Calculated properties

## CsKLiCl3 (space group Cmcm)
r²SCAN+rVV10 results
number of electrons in occupied 5p states per Cs atom: 6.0
occupied Cs 5p band center relative to the valence band maximum: -5.92 eV
number of electrons in occupied 3p states per K atom: 6.0
occupied K 3p band center relative to the valence band maximum: -10.74 eV
number of electrons in occupied 3p states per Cl atom: 5.8
occupied Cl 3p band center relative to the valence band maximum: -0.66 eV

## Ir1 Pt2 Zn4 (space group Cmmm)
r²SCAN results
400–700 nm absorption cross section per volume of a sphere in water in the small-particle limit: 22 μm²/μm³
700–1350 nm absorption cross section per volume of a sphere in water in the small-particle limit: 4.4 μm²/μm³

## Au1 Br2 Cl1 K4 (space group P2/m)
r²SCAN+rVV10 shifted to the HSE06 gap results
n (λ = 589 nm, E at 7° to c): 1.80
589 nm index of refraction with vibration direction approximately normal to (100): 1.81
refractive index at 589 nm for light polarized along b: 1.84

## Ge2 Mn3 Si1 Zr3 (space group P-62m)
r²SCAN results
elastic constant C11: 219 GPa
elastic constant C12: 59.7 GPa
elastic constant C13: 87.6 GPa
elastic constant C33: 208 GPa
elastic constant C44: 106 GPa

## Ge4 Nb1 V1 (space group C2/m)
r²SCAN results
mean imaginary dielectric constant ε₂ due to interband transitions at wavelengths of 800 to 2500 nm: 27

## F4 Li1 Mo1 (space group P21/c)
r²SCAN+U results
me*: 2.20 m0

## Pd6 V2 Zn1 (space group Fmmm)
r²SCAN results
orbital-resolved DOS at EF for V 3d (eV⁻¹ per V atom): 1.46
orbital-resolved DOS at EF for Pd 4d (eV⁻¹ per Pd atom): 0.33
orbital-resolved DOS at EF for Zn 3d (eV⁻¹ per Zn atom): 0.014

## CaSeF6 (space group R-3)
r²SCAN results
ratio of bulk modulus to shear modulus: 0.80
longitudinal acoustic velocity: 3.13 km/s
shear-wave speed cs: 2.14 km/s
Debye velocity: 2.33 km/s
characteristic Debye temperature Θ: 279 K
minimum lattice thermal conductivity: 0.67 W/mK

## Ga1 Mg1 O4 Rh1 (space group Imma)
r²SCAN results
V/N: 10.4 Å³/atom

## Ba6 S4 Te1 (space group Cmcm)
r²SCAN+rVV10 results
remark: metallic, and in good metals electrons carry most of the heat
ratio of bulk modulus to shear modulus: 2.05
longitudinal acoustic velocity: 3.65 km/s
shear-wave speed cs: 1.98 km/s
Debye velocity: 2.21 km/s
characteristic Debye temperature Θ: 200 K
minimum lattice thermal conductivity: 0.39 W/mK

## K4 La3 Pr1 S8 (space group R-3m)
r²SCAN+rVV10 results
in-plane (ab) hole effective mass: 1.1 m0
effective mass of holes in the c direction: 3.7 m0

## In4 Ir1 Sr1 (space group Pmma)
r²SCAN results
elastic constant C44: 48.5 GPa
elastic constant C55: 36.6 GPa
elastic constant C66: 49.9 GPa